tetragonal Rb4GeSe4 [P4_2/nmc]
functional: r2SCAN+rVV10 shifted to the HSE06 gap
no(589 nm): 2.08
index of refraction along c at a wavelength of 589 nm: 2.06